DFT results

Formula & Space group & Case & Method & Result \\
\hline
PdGa$_{3}$ & - & (100) film, about 8 Å thick & PBEsol & a-axis length 8.400 angstrom; unit-cell edge length b 9.090 angstrom; ⟨d$_{NN}$⟩ 2.512 angstrom; vertical height h between the lowest and highest atoms 6.800 angstrom \\
NbFeCoGa & F$\bar{4}$3m & - & PBEsol & a-axis length 5.860 angstrom; volumetric mass density 9.157 g/cm^3; ⟨d$_{NN}$⟩ 2.537 angstrom; average distance d$_{avg}$ from Nb to the 8 nearest atoms 2.537 angstrom \\
Sc$_{4}$Hf$_{3}$ZrN$_{8}$ & R$\bar{3}$m & P at the N position (next to 2 Hf, 3 Sc and 1 Zr), 1 in 16 & r2SCAN & a-axis length 6.460 angstrom; lattice parameter c 15.85 angstrom; avg. dopant–NN distance (6 neighbors) 2.408 angstrom; change in cell volume per atom 3.484 % \\
LaScC & Pmmn & Sr substituting for La, 1 in 12 & r2SCAN & a-axis length 3.576 angstrom; unit-cell edge length b 4.623 angstrom; lattice parameter c 8.546 angstrom; avg. dopant–NN distance (2 neighbors) 2.818 angstrom; change in cell volume per atom 0.926 % \\
NbWCr2 & P4/mmm & Hf substituting for W, 1 in 8 & r2SCAN & a-axis length 4.323 angstrom; lattice parameter c 3.055 angstrom; avg. dopant–NN distance (8 neighbors) 2.706 angstrom; change in cell volume per atom 1.046 % \\
Y$_{5}$N & R$\bar{3}$m & - & r2SCAN & a-axis length 3.538 angstrom; lattice parameter c 44.75 angstrom \\
Sn2Ge5Si9 & P1 & - & r2SCAN & a-axis length 3.990 angstrom; unit-cell edge length b 8.941 angstrom; lattice parameter c 10.56 angstrom \\
Ta$_{3}$Mo$_{5}$ & Im$\bar{3}$m & Hf at the Mo position (next to 8 Mo), 1 in 20 & r2SCAN & a-axis length 6.420 angstrom; avg. dopant–NN distance (8 neighbors) 2.837 angstrom; change in cell volume per atom 0.875 % \\